[ωB97M-V//ωB97X-D3(BJ)] the gas-phase ion-pair formation e⁻ + WCl5(PMe3) → WCl5⁻ + PMe3⁺ + e⁻ (remark: not checked against measurements): thermochemical threshold energy at 0 K = 5.75 eV
[B2GP-PLYP-D3(BJ)//ωB97X-D3(BJ)] ionizing collision of an electron with a free RuO(OH)2 molecule producing Ru(OH)2 + O⁺ + 2e (remark: not checked against measurements; a ground state's spin is unsure): thermochemical threshold energy at 0 K = 18.56 eV
[r2SCAN-D4//ωB97X-D3(BJ)] gas-phase ion-pair formation e⁻ + MoCp(OMe) → MoCp⁺ + OCH3⁻ + e⁻ (remark: not checked against measurements): thermochemical threshold energy at 0 K = 9.24 eV
[ωB97M-V//ωB97X-D3(BJ)] the gas-phase ion-pair formation e⁻ + IrOF → IrO⁺ + F⁻ + e⁻ (remark: not checked against measurements): thermochemical threshold energy at 0 K = 11.16 eV
[PBE0-D3(BJ)//ωB97X-D3(BJ)] dissociative electron capture by BaI to give Ba + I⁻ in the gas phase (remark: not checked against measurements; the neutral has a lower form): thermochemical threshold energy at 0 K = 0.44 eV
[r2SCAN-D4//ωB97X-D3(BJ)] OH⁻ formation from TiCl2(OH) by gas-phase DEA with loss of neutral TiCl2 (remark: not checked against measurements): thermochemical threshold energy at 0 K = 3.42 eV
[B2GP-PLYP-D3(BJ)//ωB97X-D3(BJ)] the gas-phase ion-pair formation e⁻ + BiOF → BiO⁺ + F⁻ + e⁻ (remark: not checked against measurements): thermochemical threshold energy at 0 K = 8.55 eV
[ωB97M-V//ωB97X-D3(BJ)] electron-induced fragmentation of gas-phase CrS into S⁺, a neutral chromium atom and 2 outgoing electrons (remark: not checked against measurements; spin-contaminated): thermochemical threshold energy at 0 K = 13.49 eV